compound & symmetry & case & functional & remark & ionisation energy [eV] \\
\hline
MoWO$_{6}$ & Pm, #6 & 2D slab, 2 layers & rVV10 & doubtful & 8.85 \\
(11$\bar{2}$0)-oriented hexagonal LiO surface & P6$_{3}$/mmc, #194 & 6.3 Å film & DFT-PBE & - & 4.35 \\